DFT results

At the r2SCAN+rVV10 level, BeGaAsTe (space group P3m1) (remark: without LO-TO splitting) shows a highest zone-center phonon of 525 cm-1.